With optB88-vdW//rev-vdW-DF2, we obtain for the reaction Ir(hfac)(CO)2* + H* → Ir(CO)2* + Hhfac* on Ir(100) (Hhfac: hexafluoroacetylacetone (enol), hfac: hexafluoroacetylacetonate) (remark: the same calculation in rev-vdW-DF2 missed its lab check; the saddle is only one stage's, and another may be higher; the barrier may be too low, as DFT didn't follow the whole path; DFT didn't follow the whole path) an activation barrier from the separately adsorbed reactants of 0.91 eV. Calculations on the reaction Ru(MeCp)2* + H* → Ru(MeCp)* + MeCpH* on Ru(0001) precovered with 10.1 H per nm² (1.59 nm² cell, MeCpH: 1-methylcyclopentadiene) with RPBE//rev-vdW-DF2 (remark: the search may have missed a lower arrangement of the layer; the path may rise further; only an estimate, as no saddle converged) yield an activation barrier from the separately adsorbed reactants of 1.44 eV. With rev-vdW-DF2, we obtain for the Langmuir–Hinshelwood step ZrCpCl3* + Al(CH<sub>3</sub>)<sub>2</sub>* → ZrCpCl2* + Al(CH<sub>3</sub>)<sub>2</sub>Cl* on D0_23-type ZrAl<sub>3</sub>(110) with Al termination (remark: this method missed its lab check; the barrier may be too low, as DFT didn't follow the whole path) an activation barrier from the separately adsorbed reactants of 0.16 eV.